Simulation summary

We ran r2SCAN meta-GGA on the zirconium ruthenium nitride Zr4RuN2 [#63] and found that its absorption of a small sphere in water (400 to 700 nm) is 16 μm²/μm³ and its absorption of a small sphere in water (700 to 1350 nm) is 4.8 μm²/μm³.
We ran r2SCAN meta-GGA on Sc6PdP2Se3 [#12] and found that its absorption of a small sphere in water (400 to 700 nm) is 15 μm²/μm³ and its absorption of a small sphere in water (700 to 1350 nm) is 13 μm²/μm³.
When the hafnium molybdenum nitride Hf5MoN6 [#12] is calculated with r2SCAN meta-GGA, the absorption of a small sphere in water (400 to 700 nm) is 20 μm²/μm³ and the absorption of a small sphere in water (700 to 1350 nm) is 3.4 μm²/μm³.
We ran r2SCAN meta-GGA on Pt5AgAs [P4/mmm] and found that its absorption of a small sphere in water (400 to 700 nm) is 16 μm²/μm³ and its absorption of a small sphere in water (700 to 1350 nm) is 3.7 μm²/μm³.